| Compound | System | Theory | Remark | Result |
|---|---|---|---|---|
| Ba-doped m-Hf0.5Zr0.5O2 (P21/c), 3.12 cat% Ba, with 1.56% compensating O vacancies | epitaxially strained to the (111) plane of the polar phase at 0% biaxial strain, in its own lowest-energy orientation, single Zr16Hf15BaO63 SQS | r²SCAN+rVV10 | the monoclinic phase is strongly distorted | effective coordination number of Ba 6.1; mean bond length of Ba 2.546 Å; effective coordination number of Hf 6.2; mean bond length of Hf 2.112 Å; effective coordination number of Zr 6.2; mean bond length of Zr 2.132 Å |
| Ba-doped m-ZrO2 (P21/c), 3.12 cat% Ba, with 1.56% compensating O vacancies | epitaxially strained to the (001) plane of the polar phase at +2% biaxial strain, in its own lowest-energy orientation, single Zr31BaO63 SQS | r²SCAN+rVV10 | - | effective coordination number of Ba 5.8; mean bond length of Ba 2.541 Å; effective coordination number of Zr 6.6; mean bond length of Zr 2.137 Å; effective coordination number of O 3.3; mean bond length of O 2.140 Å |
| t-HfO2:Ba (P42/nmc) with 3.12% Ba on the cation sublattice and 1.56% charge-compensating V_O on the O sublattice | epitaxially strained to the (111) plane of the polar phase at -2% biaxial strain, in its own lowest-energy orientation, single Hf31BaO63 SQS | r²SCAN+rVV10 | the tetragonal cell is distorted, and is tetragonal only on average | effective coordination number of Ba 8.1; mean bond length of Ba 2.600 Å; effective coordination number of Hf 6.7; mean bond length of Hf 2.126 Å; effective coordination number of O 3.4; mean bond length of O 2.130 Å |